DFT results

[DFT-HSE06] monoclinic HfO2 in P21/c, Li on Hf's site: distance between Li and its nearest neighbor O in the +1 charge state = 1.90 Å, distance of the Li atom from the lattice site, charge +1 = 0.80 Å, distance between Li and its nearest neighbor O in the 0 charge state = 1.90 Å, distance of the Li atom from the lattice site, charge 0 = 0.55 Å, distance between Li and its nearest neighbor O in the -1 charge state = 1.92 Å, distance of the Li atom from the lattice site, charge -1 = 0.35 Å
[DD-RSH-CAM] quartz (SiO2) in #154, substitutional Li on the Si site (remark: this charge state isn't settled): distance between Li and its nearest neighbor O in the -1 charge state = 1.71 Å, distance of the Li atom from the lattice site, charge -1 = 0.71 Å, distance between Li and its nearest neighbor O in the -2 charge state = 1.79 Å, distance of the Li atom from the lattice site, charge -2 = 0.39 Å, distance between Li and its nearest neighbor O in the -3 charge state = 1.85 Å, distance of the Li atom from the lattice site, charge -3 = 0.22 Å
[DFT-r2SCAN] rutile TiO2 in P42/mnm, interstitial Li: distance between Li and its nearest neighbor O in the 0 charge state = 1.79 Å
[DFT-HSE06] α-quartz GeO2 in #152, interstitial Li: distance between Li and its nearest neighbor O in the +1 charge state = 1.96 Å